We ran rev-vdW-DF2 on Rh(PF3)2* dissociation into Rh(PF3)* and PF3* on Rh(100) (remark: an earlier saddle may be higher) and found that its Rh-F separation at the saddle point for the dissociating bond is 2.37 Å, its absolute value of the transition-state imaginary frequency, frozen slab is 28 1/cm, its net Bader charge of the adsorbate at the transition state is -0.07 e and its ZPE correction to the forward barrier is 0.01 eV.